DFT results

When CsTa16C8P4S8 in P-6m2 is calculated with r2SCAN, the calculated electronic band gap is 0.00 eV.